DFT results

Ti3Pd4 (space group R-3) / r²SCAN / mean Bader effective charge Q_B of Ti 1.51 e / mean Bader effective charge Q_B of Pd -1.13 e
Ti₅Zn₂C₃ (space group R3̄m, no. 166) / r²SCAN / mean Bader effective charge Q_B of Ti 1.55 e / mean Bader effective charge Q_B of Zn -0.89 e / mean Bader effective charge Q_B of C -2.00 e